Calculated properties

r2SCAN on r2SCAN+rVV10 geometries run on (101) surface of α-cristobalite SiO₂ with a single-silanol density of 4.9 nm⁻², Hf atom (bonded to 4 Cl, and to 2 O of the surface) of intact adsorbed HfCl4, at a coverage of 0.61/nm² finished: ground-state partial charge on Hf from Bader analysis = 2.43 e, q_Bader(Hf) with the core hole (hole charge included) = 2.45 e, screening electrons gained by the adsorbate with the core hole (Bader count, which overstates charge transfer) = 0.17
r²SCAN run on ordered Hf₀.₅Zr₀.₅O₂ (No. 7), Oᵢ center, polar o-phase, (001) planes stacked Hf/Zr/Hf/Zr, q = 0, O site with 2 × d(Zr–O) of 2.04–2.16 Å and 1 × d(Hf–O) of 2.13 Å finished: Bader charge on a single Hf atom at 2.7 Å from the defect centre = 2.67 e, Bader charge on a single O atom at 2.8 Å from the defect centre = -1.32 e, Bader charge on a single Zr atom at 2.8 Å from the defect centre = 2.66 e, Bader charge on a single O atom at 2.9 Å from the defect centre = -1.34 e, Bader charge on a single O atom at 3.3 Å from the defect centre = -1.35 e, Bader charge on a single O atom at 3.4 Å from the defect centre = -1.34 e
r²SCAN run on monoclinic HfO2 (P21/c), C on O's site next to S on O's site, charge -2, on the O site with 4 Hf at 2.14 to 2.25 Å and the O site with 3 Hf at 2.04 to 2.14 Å finished: Bader charge on a single Hf atom at 1.4 Å from the defect centre = 2.39 e, Bader charge on a single O atom at 2.3 Å from the defect centre = -1.35 e, Bader charge on a single Hf atom at 2.8 Å from the defect centre = 2.57 e, Bader charge on a single Hf atom at 3.0 Å from the defect centre = 2.50 e, Bader charge on a single Hf atom at 3.1 Å from the defect centre = 2.51 e, Bader charge on a single O atom at 3.1 Å from the defect centre = -1.29 e
r²SCAN run on hafnon (hafnium silicate), (N_O + Hᵢ) complex, charge 0, atom: Hf with 7 O at 2.09 to 2.31 Å, 1 N at 2.17 Å and 1 H at 2.40 Å, 2.2 Å from the defect finished: ground-state q_Bader(Hf) = 2.70 e, shift in the QTAIM atomic charge of Hf from its value in the defect-free crystal = -0.04 e
r²SCAN run on m-phase HfO₂(010) film between TiN(001) contacts, Hf atom (bonded to 6 O at 1.96 to 2.25 Å and 1 N at 2.88 Å; 2.8 Å from the defect's centre; 2.8 Å into the monoclinic HfO2(010) from the electrode's outer plane) at an O vacancy (2.0 Å into the monoclinic HfO2(010) from the electrode's outer plane) in a stack (remark: one small model of the interface; the stack has a lower, rebuilt form) finished: Bader partial charge q of hafnium (ground state) = 2.65 e, number of electrons gained by the core-ionized atom in bands within ~1 eV of E_F = 0.26
r2SCAN on r2SCAN+rVV10 geometries run on Si(100)-(2×1):H,OH with one of each on every dimer and all OH along the same edge of the row, Hf atom (bonded to 4 F, and to 2 O of the surface) of intact adsorbed HfF4, at a coverage of 0.85/nm² (remark: less sure, as electrons probably drifted into a level that the hole pulls down) finished: q_Bader(Hf) with the core hole (hole charge included) = 2.99 e, screening electrons gained by the adsorbate with the core hole (Bader count, which overstates charge transfer) = 0.23
r2SCAN on r2SCAN+rVV10 geometries run on a-Si₃N₄ with 4.3 NH₂/nm² and 4.3 NH/nm², Hf atom (in Cl3Hf; bonded to 3 Cl, and to 3 N of the surface) of the adsorbed product of the step N-H* + HfCl4 → N-HfCl3* + HCl, at a coverage of 0.86/nm² (remark: one small patch, and a learned potential made the glass; the surface is metastable, as it has a lower form; the product may have lower forms) finished: ground-state partial charge on Hf from Bader analysis = 2.41 e
r2SCAN on r2SCAN+rVV10 geometries run on hydroxylated α-Al2O3(0001), with 15.3 bridging OH per nm², Hf atom (in Cl2Hf; bonded to 2 Cl, and to 4 O of the surface) of the adsorbed product of the step O-H* + O-HfCl3* → (O)2HfCl2* + HCl (earlier: HfCl4 binds at O-H and loses Cl as HCl), coverage 0.73 per nm² (remark: the product may have lower forms) finished: ground-state partial charge on Hf from Bader analysis = 2.52 e, q_Bader(Hf) with the core hole (hole charge included) = 2.61 e, screening electrons gained by the adsorbate with the core hole (Bader count, which overstates charge transfer) = 0.56
r²SCAN run on monoclinic HfO2(001) between TaN(001) electrodes, Hf atom (bonded to 5 O at 2.02 to 2.25 Å and 1 N at 2.20 Å; 2.4 Å into the monoclinic HfO2(001) from the electrode's outer plane) in a stack (remark: one small model of the interface; the stack has a lower, rebuilt form) finished: Bader partial charge q of hafnium (ground state) = 2.64 e, number of electrons gained by the core-ionized atom in bands within ~1 eV of E_F = 0.56